Crystal; Symmetry; Theory; Result
MgIn6Ga2; Immm; r²SCAN; "mean Bader charge (Mg) 1.32 e; mean Bader charge (In) -0.17 e; mean Bader charge (Ga) -0.15 e"
Sc2VO5; Pna21; r²SCAN+U; "elastic constant (C11) 273 GPa; elastic constant (C12) 97.8 GPa; elastic constant (C13) 160 GPa; elastic constant (C22) 271 GPa; elastic constant (C23) 151 GPa; elastic constant (C33) 355 GPa"
TaNbVRh; P4mm; r²SCAN; states at the Fermi level 0.70 per eV per atom
SbAsTe3; Pnma; HSE06; calculated band gap 0.81 eV
La2PdPtGe4; Amm2; r²SCAN; states at Fermi level with spin-orbit coupling 0.33 per eV per atom
BaAu2ZnAl; I-4m2; r²SCAN; "electrons per atom (filled shells, Ba 5p) 6.0; band centre from the Fermi level (filled shells, Ba 5p) -13.63 eV; electrons per atom (filled shells, Au 5d) 9.7; band centre from the Fermi level (filled shells, Au 5d) -4.99 eV; electrons per atom (filled shells, Zn 3d) 10; band centre from the Fermi level (filled shells, Zn 3d) -7.58 eV"
ScZr2Ag6; R-3m; r²SCAN; volume 18.8 Å³ per atom
Ag2ZnGa; Fm-3m; r²SCAN; "mean Bader charge (Ag) -0.27 e; mean Bader charge (Zn) 0.34 e; mean Bader charge (Ga) 0.20 e"
Rb2K4AuO; P1; r²SCAN; formation energy -0.50 eV per atom
CeAgI6; P-1; HSE06; calculated band gap 0.47 eV
K2NaPuCl6; P21/c; r²SCAN+rVV10; "calculated least direct gap 1.17 eV; calculated band gap with spin-orbit coupling 0.89 eV"
SrAg5F8; I-4m2; r²SCAN shifted to the HSE06 gap; "refractive index at 589 nm (across c) 0.79; refractive index at 589 nm (along c) 1.56"
Sc8Ag2Zn; C2/m; r²SCAN; states at the Fermi level 0.41 per eV per atom
Ca2Ag7Zn; P-4m2; r²SCAN; resistivity times mean free path along worst axis 16.6 ×10⁻¹⁶ Ω m²
TaNb2Rh; P42/mmc; r²SCAN; volume 17.0 Å³ per atom
SbP4O12; P21; r²SCAN; "field gradient Vzz (Sb) -4.79 ×10²¹ V/m²; field gradient's asymmetry (Sb) 0.79; quadrupole coupling size (Sb) 62.9 MHz; highest NQR line (Sb) 17.2 MHz"